Computed values

phonons alone in r²SCAN, at 300 K gives LaNiGa2 (space group C2/m) an electron λ_mfp (300 K, r2SCAN) of 2.8 nm.
phonons alone in r²SCAN, at 300 K gives CuMgGe (space group F-43m) an electron λ_mfp (300 K, r2SCAN) of 13.2 nm.
phonons alone in r²SCAN, at 300 K predicts that BeHf3B4C (space group P-6m2) has an electron λ_mfp (300 K, r2SCAN) of 37.3 nm.
phonons alone in r²SCAN, at 300 K predicts that Be4Hf3LuGe3Si (space group P-6m2) has an electron λ_mfp (300 K, r2SCAN) of 13.6 nm.
phonons alone in r²SCAN, at 300 K gives RuTcY (space group Ima2) an electron λ_mfp (300 K, r2SCAN) of 2.4 nm.
phonons alone in r²SCAN, at 300 K predicts that HoBeB4 (space group Cmmm) has an electron λ_mfp (300 K, r2SCAN) of 18.0 nm.
phonons alone in r²SCAN, at 300 K gives InCuDy (space group P-62m) an electron λ_mfp (300 K, r2SCAN) of 8.0 nm.
phonons alone in r²SCAN, at 300 K predicts that ScCoAlSi (space group Cmc21) has an electron λ_mfp (300 K, r2SCAN) of 7.0 nm.
phonons alone in r²SCAN, at 300 K gives Ta9W (space group P4/m) an electron λ_mfp (300 K, r2SCAN) of 3.4 nm.
phonons alone in r²SCAN, at 300 K predicts that Ni9Mg2Ge7 (space group P-3m1) has an electron λ_mfp (300 K, r2SCAN) of 6.2 nm.
phonons alone in r²SCAN, at 300 K predicts that InTi2B2 (space group P-6m2) has an electron λ_mfp (300 K, r2SCAN) of 15.1 nm.
phonons alone in r²SCAN, at 300 K predicts that Na2TaWO6 (space group R32) has an electron λ_mfp (300 K, r2SCAN) of 11.0 nm.
phonons alone in r²SCAN, at 300 K predicts that Nb3SiC3 (space group P6_3/mmc) has an electron λ_mfp (300 K, r2SCAN) of 3.2 nm.
phonons alone in r²SCAN, at 300 K gives rock-salt hafnium(III) nitride an electron λ_mfp (300 K, r2SCAN) of 4.4 nm.
phonons alone in r²SCAN, at 300 K gives Pt3LaB (space group P4mm) an electron λ_mfp (300 K, r2SCAN) of 39.9 nm.
phonons alone in r²SCAN, at 300 K gives Cu3NiDy2Si4 (space group P-4m2) an electron λ_mfp (300 K, r2SCAN) of 13.3 nm.